Q: What does B3LYP-D4/C-PCM give for the splitting of the Ge-Ge bond by aqueous F⁻ in the Ge(GeH$_{3}$)(OH)$_{2}$-GeH$_{3}$ cluster representing germanium (1 further explicit water, etchant at 1 mol/L, associative path) (remark: this method missed its lab check; with so few waters the barrier may be far off; ωB97M-V's barriers for Ge and SiGe are far above those from measured etch rates)?
A: The ΔG at 25 °C from the lower to the upper of the two points defining the ωB97M-V barrier is 92.4 kJ/mol.

Q: What does rev-vdW-DF2//r2SCAN+rVV10 give for the reaction PH2C(CH3)3(g) → PHC(CH3)3* + H* (dissociative adsorption; PHC(CH3)3 goes to the Ge rest atom and H to the Ge adatom) at an adatom and the nearest rest atom (bare Ge and bare Ge) on clean germanium (111) surface with a 2×2 array of adatoms (1.66 nm² cell) (remark: r2SCAN+rVV10 missed its lab check on barriers)?
A: The activation energy with respect to the adsorbed reactant is 0.46 eV, the E$_{TS}$ relative to separated reactants is -0.16 eV, the E$_{a}$,rev is 0.57 eV and the ΔE‡_overall, largest rise from any state to a subsequent one is 0.46 eV.

Task: estimate the PBEsol result for random substitution of titanium by hafnium in titanium disilicide (TiSi$_{2}$) (Fddd) (24.8 per 100 lattice sites, or 74% of the Ti sites).
Answer: calculated density 7.28 g/cm3 and volume dilatation referred to a perfect lattice of as many sites (uncertain by no less than 0.5 percentage points) 10.9 %

Q: What does r2SCAN give for the Pt$_{\mathrm{Si}}$–Li$_{\mathrm{i}}$ pair in diamond cubic elemental silicon (net spin 0 μB at charge +1 and 1 μB at charge 0) (remark: the spin is unsure; this method missed its lab check)?
A: The (+/0) thermodynamic transition level above the valence band edge is 0.32 eV and the (+/0) thermodynamic transition level below the conduction band edge is 0.45 eV.